Simulation summary

When a neutral Y-on-Ca antisite in CaYSe2F (P4/nmm) (30-atom cell, from the pure elements) is calculated with HSE06 (remark: doubtful: it includes the strain energy of another functional's geometry), the defect formation energy is -1.21 eV.

When the (001) surface plane of Sn13Fe2 (P-1, no. 2) (15.7 Å film) is calculated with HSE06, the D(E) averaged from about 0.2 eV below to about 0.2 eV above EF is 0.372 states/eV per atom.

We ran SG4 on the Nb_W defect in WK2Cl4Br2 (I4/m, no. 87) (1 in 4) (remark: doubtful: the cells may be in different spin or electronic states, so their differences needn't come from the stated change) and found that its D(E) averaged from about 0.4 eV below to about 0.4 eV above EF is 0.795 states/eV per atom.

We ran HSE06 on In2Ga2Al2AsSb5 (P1) and found that its ΔHf is -0.27 eV atom⁻¹.

We ran HSE06 on the (11-20) surface of HfZrO (P3m1) (6.5 Å film) and found that its D(E) averaged from about 0.2 eV below to about 0.2 eV above EF is 0.399 states/eV per atom.

When the (110) surface of Fe3Pd5 (P4/mmm) (9.6 Å film) is calculated with HSEsol, the D(E) averaged from about 0.2 eV below to about 0.2 eV above EF is 0.263 states/eV per atom, the spin polarisation near the Fermi level is -35.92 % and the highest spin magnetic moment among all atomic sites is 3.652 μB.

We ran HSE06 on In substituting for Sn in MgSnSb2 (I-42d) (1 in 10) and found that its calculated HOMO-LUMO gap is 0.000 eV.

We ran mBEEF on the (110) surface plane of Zn2PtCo (Fm-3m, no. 225) (10.4 Å film) and found that its D(E) averaged from about 0.2 eV below to about 0.2 eV above EF is 0.406 states/eV per atom, its spin polarisation near the Fermi level is -25.03 % and its highest spin magnetic moment among all atomic sites is 1.853 μB.

We ran HSE06 on the Ta_Zn defect in chalcopyrite zinc tin arsenide (1 in 8) and found that its calculated largest spacing between adjacent energy levels near the Fermi level is 0.216 eV and its calculated HOMO-LUMO gap is 0.000 eV. Experimentally, undoped ZnSnAs2 (I-42d) has a band gap of 0.7 eV.

When LuYO3 (R-3, no. 148) is calculated with HSE06, the calculated band gap Eg is 6.02 eV.

We ran HSE03 on the (001) surface plane of Sc2Ge (P4/nmm, no. 129) (14.8 Å film) and found that its calculated band gap Eg is 0.00 eV.

When OsTeSe (P2/m, no. 10) is calculated with PBEsol, the atomic volume is 20.6 Å³ per atom.

We ran PET-OMat-S (machine-learned potential) on RhPd (P-3m1) and found that its atomic volume is 14.7 Å³ per atom.

When the P_Ge defect in MgSrGe (Pnma, no. 62) (1 in 8) is calculated with PBE0 (remark: doubtful: a missing or small moment may come from starting with too little spin, or none), the calculated largest spacing between adjacent energy levels near the Fermi level is 0.541 eV, the calculated HOMO-LUMO gap is 0.000 eV, the total spin magnetic moment of the cell is 0.000 μB and the highest spin magnetic moment among all atomic sites is 0.000 μB.

We ran MACE-MPA-0 (machine-learned potential) on AlZr4 (I4/m, no. 87) and found that its Hill-averaged shear modulus GH is 35.17 GPa, its Hill Young's modulus EH is 94.68 GPa, its elastic stiffness coefficient c11 is 131.9 GPa, its elastic stiffness coefficient c12 is 72.47 GPa, its elastic stiffness coefficient c13 is 98.60 GPa and its elastic stiffness coefficient c33 is 125.1 GPa.

We ran r2SCAN on Zn4Pt4Rh3IrSc4 (P-43m, no. 215) and found that its atomic volume is 15.3 Å³ per atom.